Cd2Si2Sb3P [C2]
functional: r2SCAN
remark: doubtful: it includes the strain energy of another functional's geometry
energy of formation: 0.0 eV per atom

TaAsS [Immm, #71]
functional: PET-MAD-S 1.6 (machine-learned potential)
shear modulus (Hill average): 73.10 GPa
Young's modulus (Hill average): 183.7 GPa
Poisson's ratio (Hill average): 0.257
longitudinal speed of sound in a polycrystal: 4.958 km/s
transverse speed of sound in a polycrystal: 2.837 km/s
elastic Debye temperature: 361.1 K

TiMoCN [R3m]
functional: r2SCAN
density: 7.026 g/cm³
mean distance to the nearest neighbour: 2.124 Å
lattice constant a: 3.035 Å
lattice constant c: 15.10 Å
mean distance from the Ti site to its 6 nearest neighbours: 2.130 Å

Mo3TiSi2C6 [P3m1, #156]
functional: MACE-MPA-0 (machine-learned potential)
volume: 12 Å³ per atom

C8H2F4S4 [C2/m, #12], at 4.5 GPa
functional: HSE06+BSE
binding energy of the lowest direct exciton: 1.819 eV

Zr7HfN8O4 [Imm2, #44]
functional: r2SCAN
energy of formation: -2.4 eV per atom

Al3Ni2Co2Hf [P-4m2, #115]
functional: MACE-MPA-0 (machine-learned potential)
shear modulus (Hill average): 64.91 GPa
Young's modulus (Hill average): 173.0 GPa
elastic constant C11: 279.4 GPa
elastic constant C12: 85.79 GPa
elastic constant C13: 155.1 GPa
elastic constant C33: 199.9 GPa

Y2LaB6 [R-3m, #166], +2% biaxial strain in the (0001) plane
functional: WC
calculated band gap: 0.0 eV

Fe3MnC4 [Pmm2, #25], on the lattice of MnFe3B4
functional: HISS
remark: doubtful: a control may not isolate what it is meant to, or may not be quite as described
density of states within about 0.2 eV of the Fermi level: 0.253 states/eV per atom
spin polarisation near the Fermi level: 34.92 %
largest spin moment on one atom: 3.163 μB

Pt3Zr2Mg2 [R-3m, #166]
functional: PBEsol
energy of formation: -0.9 eV per atom

W8NbTa2 [C2/m, #12]
functional: PBEsol
volume: 16 Å³ per atom

Ba2Lu2S5 [Ima2]
functional: r2SCAN
mean electron mass: 0.43 electron masses